r2SCAN+rVV10 gives the reaction Hf(MeCp)2Me(OMe) → Hf(MeCp)2(OMe)* + Me* (Hf(MeCp)2Me(OMe) = methoxo(methyl)bis(methylcyclopentadienyl)hafnium) on model native oxide of Mo: a-MoO3, 4.1 OH nm⁻² (1.46 nm² cell) (remark: one patch of a glass that a learned potential made) a d(Hf–O) of the new bond in the product of 2.09 Å and a d(C–Mo) of the new bond in the product of 2.16 Å.